* c-Si, substitutional tellurium complexed with substitutional gold, charge +1, spin 1, about C3v symmetry, nucleus: Si with 3 Si at 2.32 to 2.34 Å and 1 Au at 2.40 Å, 2.4 Å from the atom with the most spin, mean of 3 alike: r2SCAN on HSE06 geometries (remark: the ground state is unsure; the isotropic part lacks core polarization) A_iso(²⁹Si) -41.5 MHz, b(²⁹Si) (A∥ = a + 2b) -14.4 MHz
* a-InGaZnO (In:Ga:Zn = 1:4:1), Zn atom (bonded to 4 O; to 5 O without the defect; 3.83 Å from the defect) at an O vacancy (charge 0; the missing O was bonded to 2 Ga and 1 Zn; nearest metals Ga at 1.6 Å, Zn at 1.7 Å, Ga at 2.2 Å, Ga at 2.6 Å and In at 3.3 Å): r²SCAN (remark: such values missed their lab check; a learned potential made the glass) zinc-67 quadrupolar coupling C_Q 21.6 MHz, ηQ 0.35
* an α-In2Se3-type monolayer of Al2SSe2 (Se-Al-S-Al-Se from the bottom), in a form with sixfold metals and the middle anion centred (AbCaB), on its own relaxed lattice: r²SCAN (remark: not checked against measurements) energy relative to the polar phase 420.73 meV per 5-atom cell
* the reaction Al(CH3CH(CH2)CH3)(acac)* → Al(CH3CH(CH2)CH3)* + acac* on Al/Ru-terminated RuAl(110), acac: acetylacetonate: optB88-vdW//rev-vdW-DF2 (remark: the same calculation in rev-vdW-DF2 missed its lab check; DFT didn't follow the whole path) activation energy from the adsorbed reactant 0.85 eV